Calculated properties

A Ga atom (bonded to 5 O; 2.43 Å from the defect) at an O vacancy (charge 0; the missing O was bonded to 3 In and 1 Ga; nearest metals In at 1.7 Å, In at 2.0 Å, Ga at 2.4 Å, In at 2.7 Å and In at 3.6 Å) in a-In-Ga-O (cation ratio In:Ga = 3:1) was studied in DFT (r2SCAN) (remark: such values missed their lab check; a learned potential made the glass), where its gallium-71 quadrupolar coupling C_Q equals 38.7 MHz and its quadrupolar asymmetry equals 0.02.
Hg on Si's site in zinc-blende SiGe (F-43m) (an ordered alloy, charge 0, spin 1, about C3v symmetry, nucleus: Si with 4 Ge at 2.36 to 2.41 Å, 2.36 Å from the atom with the most spin, mean of 3 alike) was studied in hybrid DFT (HSE06) (remark: the ground state is unsure; the isotropic part lacks core polarization), where its isotropic part of the ²⁹Si hyperfine tensor equals 3.85 MHz and its ²⁹Si anisotropic hyperfine parameter b (with A∥ = a + 2b) equals -0.59 MHz.
Within r²SCAN on r²SCAN+rVV10 geometries, the adsorbed product of the step SiMe3(NMe2) → SiMe3* + NMe2* on bare Cu(110) slab (coverage = 0.93/nm2) (remark: the product may have lower forms) is found to have a surface work function in the presence of the adsorbate of 3.97 eV.
An O atom (bonded to 1 In and 3 Zn; 3.71 Å from the defect) at an O vacancy holding two H (charge +2; as one H on metal and a hydroxyl; the missing O was bonded to 4 Zn; nearest metals Zn at 1.9 Å, Zn at 2.0 Å, Zn at 2.2 Å, Zn at 2.4 Å and Zn at 2.7 Å) in a-In-Zn-O (cation ratio In:Zn = 1:5) was studied in DFT (r2SCAN) (remark: such values missed their lab check; a learned potential made the glass), where its ¹⁷O QCC (C_Q) equals 2.59 MHz and its quadrupolar asymmetry equals 0.65.
P63mc ZnO containing 1.2×10²¹ cm⁻³ of Ge_Zn substitutional defects (2.78% of Zn sites) (neutral dopant in a 3m configuration, repeated periodically, cell clamped at the dopant-free r2SCAN lattice, SO coupling ignored) was studied in DFT (r2SCAN) (remark: not checked against measurements), where its calculated intrinsic band gap of the host material equals 1.232 eV.
Within transition-state theory on PBEsol with r²SCAN+rVV10's prefactor, a Re adatom on Au(111) (remark: the same calculation in r2SCAN+rVV10 missed its lab check on barriers) is found to have a Γ_hop per path in the easiest direction at 25 °C of 2.9e+10 s⁻¹ and a Γ_hop per path in the easiest direction at 100 °C of 6.7e+10 s⁻¹.
Within harmonic transition-state theory on RPBE//rev-vdW-DF2, adsorbed Al(C2H5)3 splitting into adsorbed Al(C2H5)2 and adsorbed C2H5 on the Al-terminated (110) facet of Al3Ti, precovered with 2.9 CH3CH(CH3)O nm⁻² (simulation cell of 1.4 nm² in the surface plane) (remark: the layer rearranges into a lower form than its reference; any barrier to entering the layer is left out; may be too fast, as any rise to the separated fragments isn't counted) is found to have a log10 of the reactive sticking probability at 300 °C, assuming no blocking by the layer of -21.8.
Within hybrid DFT (HSE06), the silicon–zirconium complex (Si_{Al}–Zr_{Al}) in α-Al2O3 (R-3c, no. 167) (charge -1, spin 1/2, about C1 symmetry, nucleus: O with 2 Al at 1.71 to 1.75 Å and 1 Zr at 2.11 Å, 2.11 Å from the atom with the most spin) (remark: this charge is never the stable one) is found to have a principal component of A(¹⁷O) with the smallest absolute value of 1.75 MHz, a ¹⁷O A-tensor eigenvalue of intermediate magnitude of 2.99 MHz, an oxygen-17 hyperfine interaction tensor eigenvalue farthest from zero of -18.8 MHz and a core-polarization contribution to the ¹⁷O isotropic hyperfine coupling constant of 4.50 MHz.
Within HSE06 ΔSCF on r²SCAN geometries, the carbon–hafnium complex (C_{Si}–Hf_{Si}) in β-Si3N4 (P6_3/m, no. 176) (charge 0, atom: Hf with 5 N at 2.00 to 2.37 Å, part of the defect) (remark: such values missed their lab check, which had only other elements; the frozen core may make Hf's shifts 10 to 20% too large) is found to have a Hf 4f BE shift referenced to the hafnium-on-silicon defect with charge 0 of 0.34 eV.
Within PBEsol on HSE06 geometries, gallium at a substitutional site in diamond (C) (charge 0, spin 1/2, about C3v symmetry, nucleus: C with 3 C at 1.50 to 1.52 Å and 1 Ga at 1.78 Å, 2.92 Å from the atom with the most spin, mean of 3 alike) is found to have a carbon-13 contact hyperfine coupling of 0.31 MHz, a ¹³C anisotropic hyperfine parameter b (A∥ = a + 2b) of 4.07 MHz and a ∫(ρ↑ − ρ↓) dV over the atom's Voronoi cell of 0.030 electrons.
Within r²SCAN+rVV10, the band of the Mo-Cl stretch of Cl bonded to Mo (mixed with the Ru-O stretch of O bonded to Mo and Ru; one mode per cell) at the reacting site before the step MoO2Cl* → MoO2* + Cl* (earlier: MoO2Cl2 dissociates at its bond to Cl) on bare ruthenium (0001) substrate (lateral cell size 1.0 nm²) is found to have an average length of the stretching bonds of 2.265 Å, a Cartesian interatomic force constant along the bond of 14.0 eV/Å² and a weight of the assigned motion in the band of 65 %.
Within a mean-field microkinetic model on r²SCAN+rVV10//rev-vdW-DF2 (worse than guessing on published processes), Pt-on-Pt(111) thermal ALD (Pt(CH3)2(cod) → N2O) (doses: 10 Pa for 2 s then 100 Pa for 10 s, with 5 s purges, cod: 1,5-cyclooctadiene) (remark: this model missed its lab check; the precursor already loosens a ligand as it lands; the model has no sink for the precursor's carbon, so any that stays limits growth; self-limited growth, with solid C favoured) is found to have a net number of Pt atoms deposited per unit area per cycle at 400 °C of 2.6 atoms/nm².
the gas-phase silylation reaction IrCl(CO)3 + Si2Cl6 → Ir(SiCl3)(CO)3 + SiCl4 was studied in ωB97M-V//ωB97X-D3(BJ) (remark: not checked against measurements), where its 298 K enthalpy of the transition structure for elementary step 1 of 2 on the singlet PES relative to infinitely separated reactants equals 99.2 kJ/mol.
Within HSE06 on r²SCAN geometries, an O atom (bonded to 2 In and 1 Zn at 1.96 to 2.09 Å) in amorphous phase of In-Ga-Zn-O with 5:1:3 cation stoichiometry (defect-free quenched configuration #6) (remark: such values missed their lab check; a learned potential made the glass) is found to have a ¹⁷O QCC (C_Q) of 4.38 MHz.
Within DFT (r2SCAN), a Ga atom (bonded to 4 O at 1.81 to 1.92 Å) in a-Ga-Zn-O (cation ratio Ga:Zn = 2:1) (defect-free quenched configuration #7) (remark: such values missed their lab check; a learned potential made the glass) is found to have a gallium-71 quadrupolar coupling C_Q of -23.2 MHz and a quadrupolar asymmetry of 0.28.
Within ωB97M-V/C-PCM//B3LYP-D4, the aqueous oxidation of the Si-Si bond of SiF3-SiH(SiH3)2 (a cluster model of silicon) by HO2⁻ (3 further explicit waters, etchant at 1 mol/L, multistep oxidation) (remark: this method missed its lab check; another path, with a much lower barrier, may be taken instead) is found to have a Gibbs energy of activation at 25 °C taken as the largest increase from the reactants or any preceding minimum of 44.9 kJ/mol and a log10 of the Eyring rate constant per bond (s⁻¹) at 25 °C and 1 M etchant of 4.9.
Within r²SCAN+rVV10, a 4-atom Zn cluster on bare InP(110) (lowest heaped or upright form) (remark: the heaped form may be barely stable, or a saddle) is found to have a closest Zn···Zn contact within the cluster of 2.46 Å, a d_min(P_surf) of 2.34 Å, a Bader charge transfer from the cluster to the support (positive when the cluster loses electrons) of 0.66 e, a net Hirshfeld spin moment of the cluster of 0.0 Bohr magnetons and a cluster–substrate binding energy excluding the relaxation of the detached cluster (positive = bound) of 3.25 eV.
An O atom (neighbours Zn at 1.99 Å (which has 4 O), In at 2.09 Å (6 O), In at 2.11 Å (5 O), In at 2.43 Å (6 O)) in a-In-Zn-O (cation ratio In:Zn = 1:2) (defect-free quenched configuration #7) was studied in LAK ΔSCF on r²SCAN geometries (remark: not checked against measurements; a learned potential made the glass), where its O 1s core-level binding energy shift relative to the O average in the defect-free film equals -0.18 eV.
Within rev-vdW-DF2, a single Ag_Ni substitutional defect in the first atomic layer of ferromagnetic Ni(100) is found to have a height h of Ag above the top atoms of the bare surface of 0.48 Å, a Δr(Ag) relative to the lattice site of 0.48 Å, a nearest-neighbor Ag–Ni distance of 2.58 Å, a net Bader charge of Ag of -0.07 e, a change in slab magnetic moment of -1.0 Bohr magnetons and a largest host-lattice atomic displacement u_max of 0.06 Å.
Within DFT (r2SCAN), B bound to the Al vacancy in V2AlC (P6_3/mmc, no. 194) (6 V and 6 Al around the boron atom) is found to have a B Bader charge of -1.23 e and a Bader atomic volume of boron of 16.2 Å^3.
Within r²SCAN ΔSCF on r²SCAN+rVV10 geometries, a C atom (bonded to 3 H and Si; one of 3 alike) of intact adsorbed SiMe3(NMe2) on 4H-SiC (11-20), clean (coverage = 0.93/nm2) (remark: not checked against measurements; at best metastable, as a reacted form is lower) is found to have a C 1s BE shift referenced to C attached to 3 H and one Si in TMSDMA vapor of 0.28 eV, a C 1s BE shift (initial-state only, vs. C bound to 3 H and Si in TMSDMA gas) of 1.58 eV and a C 1s binding energy shift due to final-state screening (reference: carbon attached to 3 H and one Si in an isolated SiMe3(NMe2) molecule) of -1.30 eV.
Within r²SCAN on r²SCAN+rVV10 geometries, intact adsorbed EtCOOH on fluorinated m-HfO2(-111) at a coverage of 18.3 F atoms nm⁻² (coverage = 0.76/nm2) (remark: the surface is metastable, as it has a lower form; a bond of the surface opens) is found to have a vacuum level with the adsorbate relative to that of the adsorbate-free surface of -0.79 eV.
Within HISS, an O vacancy with added NH near the interface of amorphous La2O3 on amorphous SiO2 (a-La2O3 side of interface 1, d = 1.8 Å) (remark: one site in one model; the passivant doesn't stay bonded at the defect; includes a wider rearrangement of the stack; an unsure charge correction; the same calculation in HSE06 missed its lab check) is found to have a (+6/+4) charge transition level above the VBM of amorphous La2O3 of 2.29 eV and a (+4/0) charge transition level above the VBM of amorphous La2O3 of 2.79 eV.
N diffusion along the Σ11 (332)[1-10] symmetric tilt grain boundary in bcc Ta was studied in DFT (r2SCAN) (remark: this method missed its lab check), where its diffusion barrier of interstitial N along [1-10] equals 2.29 eV and its diffusion barrier of interstitial N along [11-3] equals 2.11 eV.
The band of the antisymmetric deformation of CH3 bonded to Si (4 modes per cell) at the reacting site before the step O-H* + O-SiMe2(NMe2)* → (O)2SiMe2* + HNMe2 (earlier: SiMe2(NMe2)2 binds at O-H and loses NMe2 as HNMe2) on amorphous InGaZnO4 with 6.9 OH per nm² (1.2 nm² cell) was studied in DFT (PBEsol) (remark: not checked against measurements; one small patch, and a learned potential made the glass), where its infrared intensity per cell for polarization perpendicular to the surface equals 0.0 km/mol.
the reaction Al(C2H5)Br* → Al(C2H5)* + Br* on Al-terminated D023-ZrAl3(110) was studied in harmonic transition-state theory on rev-vdW-DF2 (remark: this method missed its lab check on barriers), where its lg(k_fwd/s⁻¹) at 200 °C equals 11.7, its lg(k_fwd/s⁻¹) at 300 °C equals 11.9, its lg(k_fwd/s⁻¹) at 400 °C equals 11.9 and its log10 of the reverse rate constant in s⁻¹ at 300 °C, per site at unit coverages equals 11.1.
Within RPBE, a Ga DB backed by three N atoms near the interface of SiO2 with the polar faces of GaN (0.7 Å into the GaN from interface 1, the Ga face, (0001), of GaN against SiO2, total charge 0, reaction: among the atoms of Ga-H + NH3, a step that breaks Ga-H and N-H and forms Ga-N and H-H) (remark: one path at one site in one model; a more direct path may be much lower; not checked against measurements) is found to have an Ea,fwd of 1.57 eV and an energy of the transition state relative to the final state of 0.39 eV.
CH2CHCCH* → CHCHCCH* + H* on the Al-terminated NiAl(100) surface was studied in harmonic transition-state theory on r²SCAN+rVV10//rev-vdW-DF2 (remark: the same calculation in rev-vdW-DF2 missed its lab check on barriers), where its lg(k_fwd/s⁻¹) at 200 °C equals 1.5, its lg(k_fwd/s⁻¹) at 300 °C equals 3.6, its lg(k_fwd/s⁻¹) at 400 °C equals 5.1, its log10 of the reverse rate constant in s⁻¹ at 300 °C, per site at unit coverages equals 3.3 and its reactive sticking coefficient at 300 °C (log10) equals 0.0.
IrF6* → IrF5* + F* on Ir(211) precovered with 3.7 Si/nm² (simulation cell of 1.09 nm² in the surface plane) was studied in r²SCAN+rVV10//rev-vdW-DF2 (remark: the same calculation in rev-vdW-DF2 missed its lab check on clean surfaces' barriers; it may split as it lands; further bonds break past the saddle), where its forward activation barrier from the adsorbed reactant equals 0.02 eV.
Within ωB97M-V/SMD//B3LYP-D4 with no outer waters, [Sb(C2O4)(OH)4]− in water (octahedral, singlet, ligand bound by 2 carboxyl O; ligand, in any protonation state: oxalate) is found to have an E_HOMO of -10.378 eV, a LUMO energy (may be a diffuse state) of 0.201 eV, a Gibbs energy of solvation in a continuum solvent of -273.4 kJ/mol and a μ (center-of-mass origin) of 12.22 D.
The band of the rock of CH3 bonded to N (mixed with the rock of CH3 bonded to C; rock of CH2 bonded to C and N; the higher in wavenumber of 2 such; 3 modes per cell) at the reacting site after the step N-H* + Hf(NEtMe)4 → N-Hf(NEtMe)3* + HNEtMe on (NH2 + H)/Si(100)-(2×1) with one pair on every dimer and all pairs oriented alike along the row (lateral cell size 1.2 nm²) was studied in rev-vdW-DF2 (remark: the product may have lower forms), where its intensity-weighted band center in the harmonic approximation equals 1185 cm⁻¹.
Within r²SCAN ΔSCF on r²SCAN+rVV10 geometries, a Cl atom (bonded to Si; one of 2 alike) of intact adsorbed SiCl4 on hydroxylated anatase TiO2(001), with 4.7 terminal OH per nm² (coverage 0.78 per nm²) (remark: not checked against measurements; the real surface's full reconstruction is left out) is found to have an EB(Cl 2p3/2) − EB(Cl 2p3/2, Cl bonded to Si in SiCl4 gas) of -1.66 eV, an initial-state contribution to the Cl 2p3/2 core-level shift relative to Cl bonded to Si in gas-phase SiCl4 of -0.41 eV and a core-hole screening part of the Cl 2p3/2 CLS relative to Cl bonded to Si in an isolated SiCl4 molecule of -1.25 eV.